Simulation summary

* Zn8AgSe9 [Cm], dopant pair: middle: r²SCAN+D3(BJ)-ATM (remark: doubtful) pair association energy (negative favors association) -0.069 eV
* Au8Cu7Mo [Cmmm], dopants on mutually distant sites: HSE06 (remark: doubtful: it includes the strain energy of another functional's geometry) pair association energy (negative favors association) -0.284 eV
* NaGa5S9 [P1], dopants on mutually distant sites: MS0 (remark: doubtful: it includes the strain energy of another functional's geometry) pair association energy (negative favors association) 1.460 eV
* Be25As2Te27 [R3m], dopants on mutually distant sites: OFR2 (remark: doubtful: it includes the strain energy of another functional's geometry) pair association energy (negative favors association) -0.242 eV
* Hf7PdN8 [Cm], small pair separation: HSE12s (remark: doubtful: it includes the strain energy of another functional's geometry) pair association energy (negative favors association) -0.546 eV
* Be13AsTe12 [P1], dopants on mutually distant sites: HSE06+D3(BJ) (remark: doubtful: it includes the strain energy of another functional's geometry) pair association energy (negative favors association) -0.072 eV
* Pt12HfIn7 [P3m1], middle pair: PBEsol (remark: doubtful: the reference from which the result counts may be unsound) pair association energy (negative favors association) -0.815 eV
* Mg4Sc4Sn4PN11 [P1], small pair separation: PET-OMAD-S (machine-learned potential) pair association energy (negative favors association) 0.098 eV